DFT results

| compound | space group | functional | remark | result |
|---|---|---|---|---|
| Rb$_{3}$NpPu$_{3}$S$_{8}$ | R-3m | r2SCAN+rVV10 | - | electrons per atom (filled shells, Rb 4p) 6.0; band centre from the valence band top (filled shells, Rb 4p) -11.44 eV; electrons per atom (filled shells, Np 6d) 2.3; electrons per atom (filled shells, Np 5f) 3.9; band centre from the valence band top (filled shells, Np 5f) -1.43 eV; electrons per atom (filled shells, Pu 6d) 2.0 |
| Rh2VAl | P4/mmm | r2SCAN | - | net magnetic moment 0.00 μB per atom |
| Mg$_{3}$NiO$_{4}$ | Cmmm | GW (G0W0@r2SCAN) | - | theoretical band gap 5.68 eV |
| Hf3Fe8Ga | R3m | r2SCAN | - | plasma frequency 2.66 eV; rms Fermi velocity 2.81 ×10⁵ m/s; resistivity times mean free path 22.7 ×10⁻¹⁶ Ω m²; lowest plasma frequency 2.65 eV; highest plasma frequency 2.69 eV; resistivity times mean free path along best axis 22.4 ×10⁻¹⁶ Ω m² |
| La2MgCu2 | P4/mbm | r2SCAN | metallic, and in good metals electrons carry most of the heat | electronic thermal conductivity by Wiedemann Franz at 300 K 9.2 W/(m K); bulk over shear modulus 3.23; longitudinal sound speed 3.56 km/s; transverse sound speed 1.67 km/s; mean sound speed 1.87 km/s; Debye temperature 192 K; minimum lattice thermal conductivity 0.45 W/(m K) |
| C$_{4}$H$_{12}$N$_{2}$O$_{13}$Si$_{6}$ | C2/c | r2SCAN+rVV10 shifted to the HSE06 gap | - | onset of direct absorption at 1 per μm 7.20 eV; theoretical onset above band gap 0.39 eV; onset of direct absorption at 10 per μm 9.06 eV; direct absorption at 589 nm 0.00 per μm; efficiency of an ideal solar cell 0.5 μm thick by direct absorption 0.0 % |
| La$_{2}$Pd$_{3}$AuSn$_{4}$ | P-4m2 | r2SCAN | - | formation energy -0.83 eV per atom |
| CoRhS$_{4}$ | P2$_{1}$/c | r2SCAN | - | mean Bader basin volume (Co) 10.2 Å³; mean Bader basin volume (Rh) 14.1 Å³; mean Bader basin volume (S) 16.5 Å³ |
| SrCaFeSnO$_{6}$ | F-43m | HSE06 | - | theoretical gap of one spin 3.41 eV |
| Ba$_{3}$InAlGe$_{2}$ | Imm2 | r2SCAN | - | interband ε2 (0.5 eV) 6.6; interband ε2 (0.75 eV) 7.1; interband ε2 (1 eV) 12; interband ε2 (1.25 eV) 11; interband ε2 (1.5 eV) 12; interband ε2 (2 eV) 15 |
| Sr$_{2}$Pd$_{3}$AuSi$_{4}$ | P-4m2 | r2SCAN | - | interband ε2 (0.5 eV) 53; interband ε2 (0.75 eV) 29; interband ε2 (1 eV) 20; interband ε2 (1.25 eV) 16; interband ε2 (1.5 eV) 14; interband ε2 (2 eV) 9.2 |
| Sr2Pd4GeBi3 | P-4m2 | r2SCAN | - | unscreened plasma energy of free electrons 4.33 eV; least unscreened plasma energy over polarisations 2.76 eV; lowest plasmon 11.04 eV; plasmonic quality −ε1/ε2 at 633 nm 1.0; sunlight absorbed by an opaque piece 39 %; daylight through a 10 nm film 56 % |
| LaMg$_{4}$Ag$_{2}$ | Cmmm | r2SCAN | - | formation energy -0.18 eV per atom |
| CaZrCl$_{6}$ | C2/m | r2SCAN+rVV10 | - | formation energy -2.39 eV per atom |
| ScCoIrSi2 | I-4m2 | r2SCAN | - | mean Bader charge (Sc) 1.66 e; mean Bader charge (Co) -0.35 e; mean Bader charge (Ir) -2.33 e; mean Bader charge (Si) 0.51 e |
| TiNbWZn | P4mm | r2SCAN | - | electrons per atom (filled shells, Zn 3d) 9.9; band centre from the Fermi level (filled shells, Zn 3d) -7.13 eV |